{"compound": "CrIr5", "space_group": "P-62m", "method": "r2SCAN", "density of states within about 0.2 eV of the Fermi energy [states/eV per atom]": 0.777}
{"compound": "PdAuAgCu", "space_group": "P4mm", "system": "(110) surface, 6.1 Å film", "method": "r2SCAN", "remark": "doubtful", "density of states within about 0.2 eV of the Fermi energy [states/eV per atom]": 0.291}
{"compound": "Zr2RuPd (1 1 0)", "space_group": "P4/mmm", "system": "9.1 Å film", "method": "WC", "density of states within about 0.2 eV of the Fermi energy [states/eV per atom]": 0.848}
{"compound": "Sc5C (11-20)", "space_group": "R-3m", "system": "6.5 Å film", "method": "PBEsol", "density of states within about 0.2 eV of the Fermi energy [states/eV per atom]": 1.501}